When Pd3Sb (Pmmn) is calculated with DFT-r2SCAN, the unscreened Drude plasma energy is 5.34 eV, the minimum Drude plasma frequency over polarization directions is 4.14 eV, the negative of the ratio of the real to the imaginary part of the permittivity at 633 nm is 0.23, the solar absorptance of an opaque sample is 38 %, the light transmittance τ_v of a 10 nm layer is 31 % and the hyperbolic window width is 0.00 eV.
We ran DFT-r2SCAN on Sr2MgPd3Ge4 (P-4m2) and found that its principal component of the electric field gradient at the strontium site is 2.77 ×10²¹ V/m², its Sr-site field-gradient asymmetry parameter is 0.26, its magnitude of the Sr quadrupole coupling constant is 20.5 MHz, its highest pure quadrupole resonance frequency of strontium is 3.39 MHz, its principal component of the electric field gradient at the magnesium site is -0.12 ×10²¹ V/m² and its Mg-site field-gradient asymmetry parameter is 0.00.